{"compound": "graphite (C)", "space_group": "P6_3/mmc", "system": "neutral single vacancy (site 2 of 2), 48-atom cell", "method": "DFT-LDA", "remark": "doubtful", "total spin magnetic moment of the cell [μ_B]": 0.208, "maximum atom-resolved spin moment [μ_B]": 0.015}
{"compound": "NiFe(100) surface", "space_group": "C2", "system": "8.1 Å film", "method": "r2SCAN meta-GGA", "E_vac − E_F [eV]": 5.01}